Q: What does PBE+rVV10L give for AgCuO2 (C2/m) (-3% biaxial strain in the (001) plane, other dimensions held)?
A: The density of electronic states g(E) within roughly 0.2 eV on either side of the Fermi level is 0.324 states/eV per atom, the avg. Fermi velocity v_F is 2.267 10⁵ m/s, the strain-induced change in total energy is 15.42 meV per atom and the ⟨σ_∥⟩ (tension positive) is -6.864 GPa.